{"compound": "Co₄In", "space_group": "No. 87", "method": "r²SCAN", "mean Bader basin volume (Co) [Å³]": 12.1, "mean Bader basin volume (In) [Å³]": 15.2}